First-principles data

rock-salt indium nitride, neutral Co interstitial defect (Coᵢ), relative to the pure elements, supercell of 32 atoms by r²SCAN => defect formation energy 4.70 eV
In₂Hf₆S(111) slab (Fm-3m), 21.0 Å thick by r2SCAN+D3(BJ) => work function 4.02 eV